antiperovskite Co3FeN by rMGGAC (remark: doubtful) => net magnetic moment 0.2 μB per atom
rhombohedral Ni3Cu3Fe (R3m, rhombohedral) by PBEsol => net magnetic moment 0.6 μB per atom
trigonal Fe2NbSr3O9 (P-3m1, trigonal) by r²SCAN => net magnetic moment 0.6 μB per atom
tetragonal Ni6FeW (P4/mmm, tetragonal), at 5 GPa by LDA => net magnetic moment 0.5 μB per atom
tetragonal GaNi9Ge2 (I4/mmm, tetragonal), I4/mmm order with 67% unlike pairs by PBEsol => net magnetic moment 0.0 μB per atom
rhombohedral TiMnCl6 (R-3, rhombohedral), +3.38% shear strain between [11-20] and [0001] by LDA => net magnetic moment 0.6 μB per atom
FeCoNi4 (C2/m) by PBEsol+SOC => net magnetic moment 1.1 μB per atom
tetragonal Gd3Te2F4 (I4/mmm, tetragonal) by HSE06 => net magnetic moment 2.4 μB per atom